DFT results

We ran DFT-r2SCAN on the K4ZnSb2 (11-20) surface in R-3m (thickness t = 8.9 Å) and found that its surface energy is 0.29 J/m2.
We ran DFT-r2SCAN on GaZn$_2$Y$_3$(1 1 0) in P4/mmm, No. 123 (9.9 Å thick layer) and found that its surface energy is 1.16 J/m2.
We ran DFT (LDA) on CrNb(1 1 0) in Pm-3m, No. 221 (4.3 Å thick layer) (remark: doubtful: it includes the strain energy of another functional's geometry) and found that its surface energy is 3.04 J/m2.
We ran SevenNet-l3i5 (machine-learned potential) on ZnO(1 1 0) in I4/m, No. 87 (11.6 Å thick layer) and found that its surface energy is 0.43 J/m2.
We ran SevenNet-0 (machine-learned potential) on Cr$_7$Mo$_6$(10-11) in R-3m, No. 166 (12.3 Å thick layer) and found that its surface energy is 2.71 J/m2.
We ran DFT-PBEsol on KNO$_2$(0 0 1) in P2$_1$/c, No. 14 (6.7 Å thick layer) and found that its surface energy is 0.10 J/m2.
When rocksalt LiI(1 1 0) (10.5 Å thick layer) is calculated with DFT-r2SCAN, the surface energy is 0.23 J/m2.
When Nb$_2$TaHf$_3$C$_6$(0 1 0) in C2/m, No. 12 (9.6 Å thick layer) is calculated with BEEF-vdW (remark: doubtful: it includes the strain energy of another functional's geometry), the surface energy is 3.41 J/m2.
When GaGe$_2$Sb(1 1 0) in I-42d, No. 122 (4.2 Å thick layer) is calculated with DFT (LDA) (remark: doubtful: it includes the strain energy of another functional's geometry), the surface energy is 0.80 J/m2.
We ran DFT-r2SCAN on GaP(0001) in R-3m, No. 166 (19.1 Å thick layer) and found that its surface energy is 1.74 J/m2. Experiment gives GaP (F-43m) a surface energy of 1.5 J/m² (single crystal, (110) face, indentation bend fracture).
We ran SevenNet-l3i5 (machine-learned potential) on BiSc$_2$SbO$_8$(0 1 0) in Cmmm, No. 65 (10.4 Å thick layer) and found that its surface energy is 0.57 J/m2.
When GaInZn(0 0 1) in C2/m, No. 12 (11.9 Å thick layer) is calculated with rev-vdW-DF2 (remark: doubtful: it includes the strain energy of another functional's geometry), the surface energy is 0.80 J/m2.
When AlGaNSb(0 1 0) in Cc, No. 9 (3.7 Å thick layer) is calculated with DFT-HSE06, the surface energy is 0.24 J/m2.
We ran BEEF-vdW on Bi$_2$Sn$_3$PdSr$_3$(10-10) in P-62m, No. 189 (7.1 Å thick layer) (remark: doubtful: it includes the strain energy of another functional's geometry) and found that its surface energy is 0.38 J/m2.
When Pt$_2$TiMgSr(1 0 0) in I-4m2, No. 119 (8.5 Å thick layer) is calculated with DFT-r2SCAN, the surface energy is 1.21 J/m2.
We ran DFT-r2SCAN on HgSnS$_2$(11-20) in P-3m1, No. 164 (9.1 Å thick layer) and found that its surface energy is 0.41 J/m2.
We ran vdW-DF2 on VNbSb$_4$(0 1 0) in Cm, No. 8 (7.2 Å thick layer) (remark: doubtful: it includes the strain energy of another functional's geometry) and found that its surface energy is 0.76 J/m2.
We ran HSE12s on Y$_3$Si(0 1 0) in Pnma, No. 62 (13.6 Å thick layer) (remark: doubtful: it includes the strain energy of another functional's geometry) and found that its surface energy is 1.14 J/m2.
When AgPt$_4$(1 0 1) in I4/m, No. 87 (9.9 Å thick layer) is calculated with DFT (LDA) (remark: doubtful: it includes the strain energy of another functional's geometry), the surface energy is 2.36 J/m2.
We ran BEEF-vdW on O3-MoLiO$_2$(10-10) (6.4 Å thick layer) (remark: doubtful: it includes the strain energy of another functional's geometry) and found that its surface energy is 1.80 J/m2.
We ran DFT (LDA) on CuNi$_3$Co$_3$(0001) in P6$_3$/m, No. 176 (10.0 Å thick layer) (remark: doubtful: it includes the strain energy of another functional's geometry) and found that its surface energy is 2.84 J/m2.
When Pt$_2$Co(1 0 0) in I4/mmm, No. 139 (6.7 Å thick layer) is calculated with MACE-MPA-0 (machine-learned potential), the surface energy is 2.11 J/m2.
When Cu$_3$Ni$_4$Ti(1 0 0) in I4/mmm, No. 139 (7.3 Å thick layer) is calculated with PET-OMat-S (machine-learned potential), the surface energy is 2.05 J/m2.
We ran rMS-RPBEl on the (100) surface of NaLiTe in P4/nmm (9.0 Å film) (remark: doubtful: it includes the strain energy of another functional's geometry) and found that its surface energy is 0.34 J/m2.